Simulation summary

1. intermetallic Ti2Cr (space group Cmcm), uniaxially strained by +2.4% along [010]: hybrid DFT (HSE06) calculated E_gap 0.00 eV
2. barium lead sulfide BaPb3S4 (space group Cmmm), uniaxially strained by -0.8% along [010]: DFT (r2SCAN) longest Pb–neighbour distance in the first coordination sphere 3.050 Å, avg. transverse strain εT 0.100 %
3. cobalt palladium copper nitride CoPdCu2N (space group P4/mmm), (001) biaxial strain, ε = -4.5%: HSEsol maximum local spin moment 1.906 μB
4. In2Al4P5Bi (space group P3m1): PET-OMAD-S (machine-learned potential) stiffness matrix element C44 25.85 GPa, Voigt-Reuss-Hill Poisson ratio ν_VRH 0.311, polycrystalline longitudinal elastic wave velocity vl 5.100 km s⁻¹, isotropic aggregate VS 2.669 km s⁻¹, elastic Debye temperature θD 309.5 K
5. SnSi6C (space group P3m1): DFT-LDA DOS near EF (about ±0.2 eV) 0.175 states/eV per atom
6. tungsten vanadium carbide WVC2 (space group R-3m): DFT (PBEsol) DOS near EF (about ±0.2 eV) 0.517 states/eV per atom, average electron speed at the Fermi level 5.751 10⁵ m/s, free-carrier plasma energy averaged over all directions 7.340 eV, Drude ħω_p (ab-plane component) 7.393 eV, intraband plasma energy for polarisation parallel to the c axis 7.234 eV, product of resistivity and electron mean free path, averaged over directions 5.778 10⁻¹⁶ Ω m²
7. intermetallic Sr3ZnIn2 (space group P4/mmm): DFT (r2SCAN) calculated E_gap 0.00 eV
8. Ta2NbWRu2 (space group Cmmm), -3% uniaxial strain along [001]: DFT (r2SCAN) (remark: without LO-TO splitting) ω_max(Γ) 244 1/cm